LDA run on SnSi2Ge3 (space group I-4m2), +3% biaxial strain in the (001) plane finished: direction-averaged in-plane stress σip (positive for tension) = 3.602 GPa
WC run on IrPt7 (space group Cmmm) finished: average DOS within approximately ±0.2 eV of the Fermi level = 1.652 states/eV per atom